Calculated properties

With r2SCAN meta-GGA, we obtain for amorphous Zn<sub>0.4</sub>Sn<sub>0.33</sub>Ga<sub>0.27</sub>O<sub>x</sub> (remark: a learned potential made the glass) a low-frequency dielectric constant of 13.654.

With r2SCAN meta-GGA, we obtain for amorphous Hf48La38Al14 oxide (remark: a learned potential made the glass) a low-frequency dielectric constant of 20.503.

Calculations on amorphous Zr<sub>0.56</sub>Y<sub>0.31</sub>Ta<sub>0.13</sub>O<sub>x</sub> with r2SCAN meta-GGA (remark: a learned potential made the glass) yield a low-frequency dielectric constant of 22.234.

With r2SCAN meta-GGA, we obtain for amorphous Ge–As–Se–S (19 at.% Ge, 17 at.% As, 31 at.% Se and 33 at.% S) (remark: a learned potential made the glass) a low-frequency dielectric constant of 8.181.

Calculations on amorphous Sn53Ga26In21 oxide with r2SCAN meta-GGA (remark: a learned potential made the glass) yield a low-frequency dielectric constant of 14.548.

Calculations on amorphous SiCaO<sub>x</sub> (Si:Ca = 78:22) with r2SCAN meta-GGA (remark: a learned potential made the glass) yield a low-frequency dielectric constant of 5.649.

With r2SCAN meta-GGA, we obtain for amorphous La<sub>0.31</sub>Zr<sub>0.31</sub>Y<sub>0.2</sub>Ta<sub>0.18</sub>O<sub>x</sub> (remark: a learned potential made the glass) a low-frequency dielectric constant of 21.419.

Calculations on amorphous Y<sub>0.55</sub>Zr<sub>0.25</sub>Al<sub>0.2</sub>O<sub>x</sub> with r2SCAN meta-GGA (remark: a learned potential made the glass) yield a low-frequency dielectric constant of 17.241.

Calculations on amorphous In<sub>0.5</sub>Ga<sub>0.26</sub>Zn<sub>0.15</sub>Sn<sub>0.09</sub>O<sub>x</sub> with r2SCAN meta-GGA (remark: a learned potential made the glass) yield a low-frequency dielectric constant of 15.573.

Calculations on amorphous Si<sub>0.72</sub>Ti<sub>0.16</sub>Al<sub>0.12</sub>O<sub>x</sub> with r2SCAN meta-GGA (remark: a learned potential made the glass) yield a low-frequency dielectric constant of 5.402.

With r2SCAN meta-GGA, we obtain for amorphous Si-Ca-O-N (cation ratio Si:Ca = 62:38, N/(N+O) = 0.22) (remark: a learned potential made the glass) a low-frequency dielectric constant of 8.434.

Calculations on amorphous Si<sub>0.68</sub>Y<sub>0.24</sub>Sr<sub>0.08</sub>O<sub>x</sub> with r2SCAN meta-GGA (remark: a learned potential made the glass) yield a low-frequency dielectric constant of 7.707.

With r2SCAN meta-GGA, we obtain for amorphous Si60Al24Zn16 oxide (remark: a learned potential made the glass) a low-frequency dielectric constant of 5.863.

Calculations on amorphous LaMgO<sub>x</sub> (La:Mg = 79:21) with r2SCAN meta-GGA (remark: a learned potential made the glass) yield a low-frequency dielectric constant of 23.612.

Calculations on amorphous Ge–As–Te–Se (14 at.% Ge, 15 at.% As, 20 at.% Te and 51 at.% Se) with r2SCAN meta-GGA (remark: a learned potential made the glass) yield a low-frequency dielectric constant of 11.303.

Calculations on amorphous Hf<sub>0.62</sub>Ta<sub>0.2</sub>La<sub>0.18</sub>O<sub>x</sub> with r2SCAN meta-GGA (remark: a learned potential made the glass) yield a low-frequency dielectric constant of 20.870.

Calculations on amorphous In<sub>0.72</sub>Mg<sub>0.28</sub>O<sub>x</sub> with r2SCAN meta-GGA (remark: a learned potential made the glass) yield a low-frequency dielectric constant of 14.692.

With r2SCAN meta-GGA, we obtain for amorphous Si95Zn5 oxide (remark: a learned potential made the glass) a low-frequency dielectric constant of 4.111.

With r2SCAN meta-GGA, we obtain for amorphous Si47C30N17H6 at 2.497 g/cm³ (remark: a learned potential made the glass) a low-frequency dielectric constant of 10.150.

With r2SCAN meta-GGA, we obtain for amorphous Y<sub>0.34</sub>Hf<sub>0.33</sub>Si<sub>0.33</sub>O<sub>x</sub> (remark: a learned potential made the glass) a low-frequency dielectric constant of 12.513.

With r2SCAN meta-GGA, we obtain for amorphous Zn-Sn-O (cation ratio Zn:Sn = 78:22) (remark: a learned potential made the glass) a low-frequency dielectric constant of 13.716.

With r2SCAN meta-GGA, we obtain for amorphous Zr83Hf9Ti8 oxide (remark: a learned potential made the glass) a low-frequency dielectric constant of 23.541.

Calculations on amorphous Sn44Si29Zn15In12 oxide with r2SCAN meta-GGA (remark: a learned potential made the glass) yield a low-frequency dielectric constant of 12.141.

With r2SCAN meta-GGA, we obtain for amorphous Si-Al-B-O-N (cation ratio Si:Al:B = 66:17:17, N/(N+O) = 0.54) (remark: a learned potential made the glass) a low-frequency dielectric constant of 6.907.

With r2SCAN meta-GGA, we obtain for amorphous In<sub>0.62</sub>Si<sub>0.23</sub>Ga<sub>0.15</sub>O<sub>x</sub> (remark: a learned potential made the glass) a low-frequency dielectric constant of 11.957.

With r2SCAN meta-GGA, we obtain for amorphous Ge–Te–Se (37 at.% Ge, 34 at.% Te and 29 at.% Se) (remark: a learned potential made the glass) a low-frequency dielectric constant of 17.569.

With r2SCAN meta-GGA, we obtain for amorphous Al68Ti19Ba13 oxide (remark: a learned potential made the glass) a low-frequency dielectric constant of 11.436.

With r2SCAN meta-GGA, we obtain for amorphous Ta<sub>0.75</sub>Hf<sub>0.07</sub>Te<sub>0.18</sub>O<sub>x</sub> (remark: a learned potential made the glass) a low-frequency dielectric constant of 18.474.

With r2SCAN meta-GGA, we obtain for amorphous Si<sub>0.54</sub>B<sub>0.46</sub>O<sub>x</sub> (remark: a learned potential made the glass) a low-frequency dielectric constant of 3.602.

Calculations on amorphous Ge50Se31Te19 with r2SCAN meta-GGA (remark: a learned potential made the glass) yield a low-frequency dielectric constant of 27.159.

With r2SCAN meta-GGA, we obtain for amorphous Al<sub>0.62</sub>Si<sub>0.31</sub>Hf<sub>0.07</sub>O<sub>x</sub> (remark: a learned potential made the glass) a low-frequency dielectric constant of 7.487.

Calculations on amorphous AlHfO<sub>x</sub> (Al:Hf = 87:13) with r2SCAN meta-GGA (remark: a learned potential made the glass) yield a low-frequency dielectric constant of 9.719.